| crystal | case | method | remark | result |
|---|---|---|---|---|
| bare Ru(0001) | surface Ru atom (bonded to 9 Ru, and to 2 C of the adsorbate; 0.1 Å above the adsorbate-free surface's top heavy atom; one of 2 alike) beside intact adsorbed CpH, coverage 0.99 per nm² | r2SCAN ΔSCF on r2SCAN+rVV10 geometries | its lab check passed, but had no case like this | Ru 3d5/2 binding energy (referenced to the Fermi level, calibrated to one measured line) 279.71 eV; binding energy offset of the ruthenium 3d5/2 photoemission peak from the substrate's own peak -0.29 eV; Ru 3d5/2 CLS in the initial-state approximation, relative to the substrate peak -0.32 eV; final-state relaxation term in BE(Ru 3d5/2) − BE(substrate Ru 3d5/2) 0.03 eV |
| TiN(111) with a complete NH monolayer at the would-be N positions | Ru atom (bonded to 4 O) of intact adsorbed RuO4, θ = 1.08 nm⁻² | PBEsol ΔSCF on r2SCAN+rVV10 geometries | its lab check passed, but had no case like this; an idealized termination; its calibration, in a metal, may not carry over; a bond of the surface opens; less sure for a transition metal in a compound | Ru 3d5/2 binding energy (referenced to the Fermi level, calibrated to one measured line) 282.52 eV |
| adsorbate-free (100) surface of Si0.5Ge0.5 with p(2×2)-ordered tilted dimers | Ru atom (bonded to 8 C, and to Si and Ge of the surface) of intact adsorbed RuCp2, θ = 0.82 nm⁻² | r2SCAN ΔSCF on r2SCAN+rVV10 geometries | its lab check passed, but had no case like this; one random arrangement of the alloy; partly dissociated, with a bond stretched by over 18%; its calibration, in a metal, may not carry over; less sure for a transition metal in a compound | Ru 3d5/2 binding energy (referenced to the vacuum level of the adsorbate-free surface, calibrated to one measured line) 285.51 eV |
| bare RuAl(110) | surface Ru atom (bonded to 6 Al and 4 Ru, and to Ru of the adsorbate; 0.1 Å above the adsorbate-free surface's top heavy atom; Ru-Al 2.56 to 2.66 Å, Ru-Ru 2.97 to 3.07 Å, Ru-adsorbate Ru 2.35 Å) beside intact adsorbed (benzene)(1,3-cyclohexadiene)ruthenium, coverage 1.00 per nm² | PBEsol ΔSCF on r2SCAN+rVV10 geometries | its lab check passed, but had no case like this; partly dissociated, with a bond stretched by over 18%; its calibration, in a metal, may not carry over; at best metastable, as a reacted form is lower | Ru 3d5/2 binding energy (referenced to the Fermi level, calibrated to one measured line) 279.08 eV |